[MEAM (force field)] 3C-carborundum in #216: energy relative to the R3m structure = -5.41 meV/atom